DFT results

Compound & Symmetry & Functional & Shear modulus (Hill average) [GPa] & Young's modulus (Hill average) [GPa] & Poisson's ratio (Hill average) & Longitudinal speed of sound in a polycrystal [km/s] & Transverse speed of sound in a polycrystal [km/s] & Elastic Debye temperature [K] \\
\hline
Bi1 Ca2 Cd1 Sb1 & Cmc2$_{1}$ & PET-OMat-S (machine-learned potential) & 16.91 & 43.29 & 0.280 & 3.139 & 1.736 & 183.4 \\